First-principles data

At the PBEsol level, SiC: 4H-SiC with 3 C removed, structure 9da753 shows an energy from the start of 0.13 eV.
According to PBEsol, Si: silicon with 1 As and 1 B added, and 3 Si removed, structure 57ee57 has an energy from the start of -0.36 eV.